{"formula": "RbMg(CO3)F", "sg": "P-62m", "xc": "DD-r2SCANH with spin-orbit coupling", "calculated electronic band gap [eV]": 9.57}
{"formula": "NaLiSiS3", "sg": "Pna2_1", "xc": "DD-r2SCANH", "calculated electronic band gap [eV]": 5.22}
{"formula": "HgPdF4", "sg": "P4/mbm", "xc": "hybrid DFT (HSE06)", "calculated electronic band gap [eV]": 1.96}
{"formula": "strontium thiogallate", "sg": "Cccm", "observed": "SrGa2S4 (orthorhombic, Fddd): band gap 4.4 eV", "xc": "hybrid DFT (HSE06)", "calculated electronic band gap [eV]": 3.85}